According to DFT (PBE), a (001) slab of Cr3S4-type FeTi2S4 (C2/m) (15.8 Å film) has a mean distance to the nearest neighbour of 2.376 Å, a distance between the film's outermost nuclei of 13.79 Å and a shortest distance between two atoms of 2.282 Å. According to DFT (PBEsol), a sheet of Ga6TeSe5 has a lattice constant a of 6.584 Å and a height between the outermost atoms of 4.980 Å.